DFT results

| Formula | Space group | Case | Method | Result | experiment |
|---|---|---|---|---|---|
| TaVN | P4/nmm | - | DFT-PBEsol | lowest ω_opt(Γ) (< 0 if imaginary) 110.0 1/cm; phonon-limited in-plane resistivity ρab at 300 K 12.07 μΩ·cm; phonon-limited electrical resistivity ρc at 300 K 38.76 μΩ·cm; λe-ph 0.388; electron mean free path at 300 K 8.223 nm | - |
| WC-type MoC | - | pressure: 10 GPa | DFT-PBEsol | volume change -2.529 % | - |
| cubic BAs | - | uniaxial strain ε = +1.6% along [001] | GW (G₀W₀@PBE) | computed min. direct gap 4.000 eV | unstrained BAs (F-43m): smallest direct gap 4.12 eV (298 K, ellipsometry) |
| ZnSiN₂ | R-3m | uniaxial strain ε = +1.5% along [1-100] | DFT-PBEsol | B0 243 GPa | - |